Computed values

* a shorted capacitor of wurtzite AlN (0001) between Ta-ended TaC(111) electrodes, 8 cation planes thick, rock-salt TaC strained to fit the film, abrupt single-domain model, planes counted from the interface that the polarization points away from: r2SCAN+rVV10 (remark: not checked against measurements) out-of-plane polar cation–anion displacement δ<sub>z</sub> in cation plane 7 0.57 angstrom, out-of-plane polar cation–anion displacement δ<sub>z</sub> in cation plane 8 0.61 angstrom
* short-circuited Cr(001)/PbTiO<sub>3</sub>(001)/Cr(001) capacitor with a tetragonal P4mm film, 17 cation planes thick, ending in PbO, bcc Cr strained to fit the film, abrupt single-domain model, planes counted from the interface that the polarization points away from: r2SCAN+rVV10 (remark: not checked against measurements) out-of-plane polar cation–anion displacement δ<sub>z</sub> in cation plane 7 0.48 angstrom, out-of-plane polar cation–anion displacement δ<sub>z</sub> in cation plane 8 0.35 angstrom, out-of-plane polar cation–anion displacement δ<sub>z</sub> in cation plane 9 0.48 angstrom, out-of-plane polar cation–anion displacement δ<sub>z</sub> in cation plane 10 0.34 angstrom, out-of-plane polar cation–anion displacement δ<sub>z</sub> in cation plane 11 0.48 angstrom, out-of-plane polar cation–anion displacement δ<sub>z</sub> in cation plane 12 0.34 angstrom
* a shorted capacitor of wurtzite Al0.67Sc0.33N (0001) between Si-ended NiSi2(111) electrodes, 8 cation planes thick, ordered alloy with zigzag chains of the rarer cation, fluorite-type NiSi2 strained to fit the film, abrupt single-domain model, polarized from bottom to top, with one N moved from the film's outermost layer into the electrode at the top interface, one per 83 Å², neutral cell, planes counted from the interface that the polarization points away from: r2SCAN+rVV10 (remark: not checked against measurements) out-of-plane polar cation–anion displacement δ<sub>z</sub> in cation plane 7 0.48 angstrom, out-of-plane polar cation–anion displacement δ<sub>z</sub> in cation plane 8 0.64 angstrom
* t-BaTiO<sub>3</sub>(001) (space group P4mm) between Co-terminated CoAl(001) electrodes in short circuit, 17-cation-layer film, BaO termination, CsCl-structured CoAl strained to the film lattice, abrupt monodomain model, polarization pointing from the first layer to the last: r2SCAN+rVV10 (remark: not checked against measurements) out-of-plane polar cation–anion displacement δ<sub>z</sub> in cation plane 7 0.09 angstrom, out-of-plane polar cation–anion displacement δ<sub>z</sub> in cation plane 8 0.10 angstrom, out-of-plane polar cation–anion displacement δ<sub>z</sub> in cation plane 9 0.08 angstrom, out-of-plane polar cation–anion displacement δ<sub>z</sub> in cation plane 10 0.10 angstrom, out-of-plane polar cation–anion displacement δ<sub>z</sub> in cation plane 11 0.08 angstrom, out-of-plane polar cation–anion displacement δ<sub>z</sub> in cation plane 12 0.10 angstrom
* Pca2_1 Hf<sub>0.5</sub>Zr<sub>0.5</sub>O<sub>2</sub>(111) ferroelectric capacitor with Ir(111) electrodes under short-circuit boundary conditions, 8 cation layers, ordered alloy, fcc Ir strained to match the film, abrupt interfaces, single domain, polarization referenced to cubic fluorite, layers numbered along the polarization direction: r2SCAN+rVV10 (remark: not checked against measurements) out-of-plane polar cation–anion displacement δ<sub>z</sub> in cation plane 7 0.17 angstrom, out-of-plane polar cation–anion displacement δ<sub>z</sub> in cation plane 8 0.23 angstrom
* wurtzite AlN(0001) sandwiched between short-circuited Co(0001) electrodes, 8 cation planes thick, hcp Co strained to fit the film, abrupt single-domain model, planes counted from the interface that the polarization points away from: r2SCAN+rVV10 (remark: not checked against measurements; an electrode reconstructed) out-of-plane polar cation–anion displacement δ<sub>z</sub> in cation plane 7 0.59 angstrom, out-of-plane polar cation–anion displacement δ<sub>z</sub> in cation plane 8 0.63 angstrom
* a shorted capacitor of wurtzite AlN (0001) between Ti-ended TiC(111) electrodes, 8 cation planes thick, rock-salt TiC strained to fit the film, abrupt single-domain model, planes counted from the interface that the polarization points away from: r2SCAN+rVV10 (remark: not checked against measurements) out-of-plane polar cation–anion displacement δ<sub>z</sub> in cation plane 7 0.60 angstrom, out-of-plane polar cation–anion displacement δ<sub>z</sub> in cation plane 8 0.64 angstrom
* a shorted capacitor of wurtzite GaN (0001) between Ru(0001) electrodes, 8 cation planes thick, hcp Ru strained to fit the film, abrupt single-domain model, planes counted from the interface that the polarization points away from: r2SCAN+rVV10 (remark: not checked against measurements) out-of-plane polar cation–anion displacement δ<sub>z</sub> in cation plane 7 0.64 angstrom, out-of-plane polar cation–anion displacement δ<sub>z</sub> in cation plane 8 0.70 angstrom
* (001)-oriented SrRuO<sub>3</sub>/P4mm-PbTiO<sub>3</sub>/SrRuO<sub>3</sub> heterostructure with SrO-terminated electrodes under short-circuit boundary conditions, 17 cation planes thick, ending in TiO2, cubic perovskite SrRuO3 strained to fit the film, abrupt single-domain model, with Al in place of all the outermost cations at its top interface, polarized toward the top interface, reached by spontaneous reversal from the opposite polarity, planes counted from the interface that the polarization points away from: r2SCAN+rVV10 (remark: not checked against measurements) out-of-plane polar cation–anion displacement δ<sub>z</sub> in cation plane 7 0.28 angstrom, out-of-plane polar cation–anion displacement δ<sub>z</sub> in cation plane 8 0.37 angstrom, out-of-plane polar cation–anion displacement δ<sub>z</sub> in cation plane 9 0.28 angstrom, out-of-plane polar cation–anion displacement δ<sub>z</sub> in cation plane 10 0.37 angstrom, out-of-plane polar cation–anion displacement δ<sub>z</sub> in cation plane 11 0.29 angstrom, out-of-plane polar cation–anion displacement δ<sub>z</sub> in cation plane 12 0.37 angstrom
* a shorted capacitor of wurtzite Al0.67Sc0.33N (0001) between N-ended ZrN(111) electrodes, 8 cation planes thick, ordered alloy with zigzag chains of the rarer cation, rock-salt ZrN strained to fit the film, abrupt single-domain model, planes counted from the interface that the polarization points away from: r2SCAN+rVV10 (remark: not checked against measurements; an electrode reconstructed) out-of-plane polar cation–anion displacement δ<sub>z</sub> in cation plane 7 0.46 angstrom, out-of-plane polar cation–anion displacement δ<sub>z</sub> in cation plane 8 0.47 angstrom
* a shorted capacitor of tetragonal (P4mm) PbTiO3 (001) between Pt(001) electrodes, 17 cation planes thick, ending in TiO2, at -2% biaxial strain, fcc Pt strained to fit the film, abrupt single-domain model, planes counted from the interface that the polarization points away from: r2SCAN+rVV10 (remark: not checked against measurements) out-of-plane polar cation–anion displacement δ<sub>z</sub> in cation plane 7 0.46 angstrom, out-of-plane polar cation–anion displacement δ<sub>z</sub> in cation plane 8 0.65 angstrom, out-of-plane polar cation–anion displacement δ<sub>z</sub> in cation plane 9 0.46 angstrom, out-of-plane polar cation–anion displacement δ<sub>z</sub> in cation plane 10 0.65 angstrom, out-of-plane polar cation–anion displacement δ<sub>z</sub> in cation plane 11 0.46 angstrom, out-of-plane polar cation–anion displacement δ<sub>z</sub> in cation plane 12 0.66 angstrom
* t-PbTiO<sub>3</sub>(001) (space group P4mm) between Rh-terminated RhAl(001) electrodes in short circuit, 16 cation planes thick, ending in TiO2 below and PbO above, CsCl-type RhAl strained to fit the film, abrupt single-domain model, polarized toward the top interface, planes counted from the interface that the polarization points away from: r2SCAN+rVV10 (remark: not checked against measurements; the electrode is strained by up to 7.8%) out-of-plane polar cation–anion displacement δ<sub>z</sub> in cation plane 7 0.33 angstrom, out-of-plane polar cation–anion displacement δ<sub>z</sub> in cation plane 8 0.44 angstrom, out-of-plane polar cation–anion displacement δ<sub>z</sub> in cation plane 9 0.33 angstrom, out-of-plane polar cation–anion displacement δ<sub>z</sub> in cation plane 10 0.44 angstrom, out-of-plane polar cation–anion displacement δ<sub>z</sub> in cation plane 11 0.32 angstrom, out-of-plane polar cation–anion displacement δ<sub>z</sub> in cation plane 12 0.44 angstrom
* short-circuited metal-insulator-metal stack (metal: Pt(111), insulator: wurtzite Al<sub>0.67</sub>Sc<sub>0.33</sub>N(0001)), thickness 8 cation layers, zigzag-chain ordering of the minority cation, fcc-Pt strained to the film's in-plane lattice, single domain, abrupt interfaces, P pointing from the first layer to the last: r2SCAN+rVV10 (remark: not checked against measurements) out-of-plane polar cation–anion displacement δ<sub>z</sub> in cation plane 7 0.51 angstrom, out-of-plane polar cation–anion displacement δ<sub>z</sub> in cation plane 8 0.56 angstrom
* short-circuited Pt(001)/BaTiO<sub>3</sub>(001)/Pt(001) capacitor with a tetragonal P4mm film, 17 cation planes thick, ending in TiO2, at -2% biaxial strain, fcc Pt strained to fit the film, abrupt single-domain model, planes counted from the interface that the polarization points away from: r2SCAN+rVV10 (remark: not checked against measurements) out-of-plane polar cation–anion displacement δ<sub>z</sub> in cation plane 7 0.17 angstrom, out-of-plane polar cation–anion displacement δ<sub>z</sub> in cation plane 8 0.16 angstrom, out-of-plane polar cation–anion displacement δ<sub>z</sub> in cation plane 9 0.17 angstrom, out-of-plane polar cation–anion displacement δ<sub>z</sub> in cation plane 10 0.16 angstrom, out-of-plane polar cation–anion displacement δ<sub>z</sub> in cation plane 11 0.17 angstrom, out-of-plane polar cation–anion displacement δ<sub>z</sub> in cation plane 12 0.16 angstrom
* short-circuited metal-insulator-metal stack (metal: Rh(110), insulator: wurtzite AlN(0001)), 8-cation-layer monodomain film, abrupt interfaces, face-centered cubic rhodium strained to match, polarization pointing from the first layer to the last: r2SCAN+rVV10 (remark: not checked against measurements) out-of-plane polar cation–anion displacement δ<sub>z</sub> in cation plane 7 0.57 angstrom, out-of-plane polar cation–anion displacement δ<sub>z</sub> in cation plane 8 0.61 angstrom
* short-circuited metal-insulator-metal stack (metal: Cr(110), insulator: wurtzite AlN(0001)), 8 cation planes thick, bcc Cr strained to fit the film, abrupt single-domain model, planes counted from the interface that the polarization points away from: r2SCAN+rVV10 (remark: not checked against measurements) out-of-plane polar cation–anion displacement δ<sub>z</sub> in cation plane 7 0.60 angstrom, out-of-plane polar cation–anion displacement δ<sub>z</sub> in cation plane 8 0.64 angstrom